DFT results

## bare β-Ga2O3(010), surface Ga atom (bonded to 3 O, and to N of the adsorbate; 0.1 Å below the adsorbate-free surface's top heavy atom) beside intact adsorbed aniline, coverage 0.73 per nm²
r²SCAN ΔSCF on r²SCAN+rVV10 geometries results
remark: its lab check passed, but had no case like this; the surface is metastable, as it has a lower form; its calibration, in a metal, may not carry over
Ga 2p3/2 core-level binding energy (CLBE, from the surface's pre-adsorption vacuum level, aligned to one measured peak): 1122.97 eV